DFT results

## Ca2SrI6 [#174]
r2SCAN meta-GGA results
remark: doubtful: the cell and its end members may not have kept one structure
E_mix (ref. SrI2 and CaI2, both P-62m): -1.890 meV per atom

## Sr2CaI6 [P-62m]
HSE06 hybrid DFT results
remark: doubtful: it includes the strain energy of another functional's geometry
E_mix (ref. SrI2 and CaI2, both P-62m): -6.679 meV per atom